Computed values

[r2SCAN] Cs2B12Cl12 (R-3): bulk modulus K = 7 GPa
[r2SCAN] BaCu5Au7 (Imm2, #44): C_abs/V of a small sphere in water (400–700 nm) = 24 μm²/μm³, C_abs/V of a small sphere in water (700–1350 nm) = 3.7 μm²/μm³
[HSE06] Bi2AuF12 (P-1, #2): calculated band gap = 2.06 eV
[r2SCAN] Y3MgRu2 (P4/mmm, #123): formation energy per atom = -0.30 eV atom⁻¹
[r2SCAN] FeNiPd14 (Amm2, #38): nearest-neighbour Ni–Pd distance = 2.61 Å, nearest-neighbour Fe–Pd distance = 2.63 Å, nearest-neighbour Pd–Pd distance = 2.70 Å
[r2SCAN] LaFe2Al9 (I41/amd, #141): La 5d electron count per atom (filled states) = 2.3, normalized first moment of the occupied La 5d projected density of states about EF = -2.69 eV, La 4f electron count per atom (filled states) = 0.2, normalized first moment of the occupied La 4f projected density of states about EF = -1.48 eV, Fe 3d electron count per atom (filled states) = 7.1, normalized first moment of the occupied Fe 3d projected density of states about EF = -1.90 eV
[r2SCAN] LaPd7Bi2 (I4/mmm, #139): C11 = 126 GPa, C12 = 105 GPa, C13 = 95.5 GPa, C33 = 147 GPa, C44 = 40.3 GPa, C66 = 44.1 GPa
[r2SCAN] CaY3Ni14 (R3m): calculated band gap = 0.00 eV
[r2SCAN+rVV10] K2PtTeSe (Imm2, #44): Te 5p electron count per atom (filled states) = 4.7, tellurium 5p band centre (filled states only, valence band top at zero) = -2.40 eV, Se 4p electron count per atom (filled states) = 4.8, selenium 4p band centre (filled states only, valence band top at zero) = -2.47 eV
[r2SCAN] WNi2Rh2 (C2/m, #12): λ_dip (reflectance) = 500 nm, minimum reflectance of the dip = 62 %
[r2SCAN] Y5Ir2 (C2/c), 193Ir Mössbauer spectrum: isomer shift (IS) at the Ir site relative to Ir metal = 2.66 mm/s
[r2SCAN] LaMg5Sn2 (Immm): calculated band gap = 0.00 eV
[r2SCAN] YCuAsO (P4/nmm, #129): bulk modulus K = 88 GPa
[r2SCAN] Sc3Ir2Zn (P4/mmm, #123), 193Ir Mössbauer resonance: isomer shift (IS) at the Ir site relative to Ir metal = 1.28 mm/s
[r2SCAN] YBiIrO6 (P-31c, #163): O-site Vzz = 8.74 ×10²¹ V/m², O-site field-gradient asymmetry parameter = 0.33, unsigned quadrupole coupling constant (QCC) of O = 5.41 MHz, highest O NQR frequency = 1.59 MHz
[r2SCAN+U+rVV10] K3MnCl5 (I4/mcm, #140): mean atomic volume = 27.2 A^3/atom
[r2SCAN] CaCu9Al4 (I4/mcm): DOS at the Fermi level = 0.41 per eV per atom
[r2SCAN shifted to the HSE06 gap] Sr3ZrSi2O9 (P21/c): refractive index at 589 nm for light polarized along b = 1.74, refractive index (589 nm, 31° from c) = 1.75, RI at 589 nm (vibration direction 30° from a) = 1.76
[r2SCAN+U] BiCr2GeO8 (Cmmm, #65): N(EF) including spin-orbit coupling = 0.24 per eV per atom
[r2SCAN] La2Pt2GeAs (P-6m2): La 5d electron count per atom (filled states) = 1.9, normalized first moment of the occupied La 5d projected density of states about EF = -2.74 eV, La 4f electron count per atom (filled states) = 0.2, normalized first moment of the occupied La 4f projected density of states about EF = -1.81 eV, Pt 5d electron count per atom (filled states) = 9.0, normalized first moment of the occupied Pt 5d projected density of states about EF = -3.37 eV
[r2SCAN] Hf2Bi (C2/m, #12): (ρλ)_max (worst transport axis) = 38.9 ×10⁻¹⁶ Ω m²
[r2SCAN] La8Co2In3 (Pmn21, #31): nearest-neighbour Co–Co distance = 2.42 Å, nearest-neighbour La–Co distance = 2.51 Å, nearest-neighbour Co–In distance = 2.80 Å, nearest-neighbour La–La distance = 3.31 Å, nearest-neighbour La–In distance = 3.32 Å
[r2SCAN] NbV2Sn (P4/mmm, #123): avg. Bader vol. (Nb) = 17.9 Å³, avg. Bader vol. (V) = 13.5 Å³, avg. Bader vol. (Sn) = 23.0 Å³
[r2SCAN] LaRh4As3 (P4/mmm, #123): CIELAB lightness = 77, redness (a*) = 3, colour coordinate b* = 3, chroma C* = 4
[r2SCAN+rVV10] YBi3 (Pmm2, #25): Y 4d electron count per atom (filled states) = 1.8, normalized first moment of the occupied Y 4d projected density of states about EF = -2.35 eV, Bi 6s electron count per atom (filled states) = 1.8, normalized first moment of the occupied Bi 6s projected density of states about EF = -10.88 eV, Bi 6p electron count per atom (filled states) = 3.4, normalized first moment of the occupied Bi 6p projected density of states about EF = -2.57 eV
[r2SCAN] SrRh4Ga6 (P-6m2, #187): C_abs/V of a small sphere in water (400–700 nm) = 19 μm²/μm³, C_abs/V of a small sphere in water (700–1350 nm) = 3.9 μm²/μm³
[r2SCAN] FeRhSi (P4/nmm, #129): reflectance at 450 nm = 56 %, reflectance at 550 nm = 53 %, reflectance at 633 nm = 54 %, reflectance at 650 nm = 55 %
[r2SCAN+rVV10] CsTl4Br5 (Immm): calculated band gap = 2.79 eV
[r2SCAN+rVV10] KBiCuCl6 (C2, #5): energy above hull (E_hull) = 50 meV per atom, cohesive energy per atom = 3.03 eV atom⁻¹, ρ_calc = 3.37 g/cm3, formation energy with SOC = -1.259 eV atom⁻¹
[r2SCAN] V5Mo4 (I4/mmm): imaginary part of the dielectric constant due to interband transitions at 3 eV = 22, imaginary part of the dielectric constant due to interband transitions at 5 eV = 15
[HSE06] Sr2MnHfO6 (Fm-3m, #225): calculated minimum direct band gap = 3.46 eV, calculated SOC-corrected band gap = 3.46 eV
[HSE06] Rb2CaIrO6 (Fm-3m): maximum absolute local magnetic moment on Ir (atomic-sphere integration) = 0.37 μ_B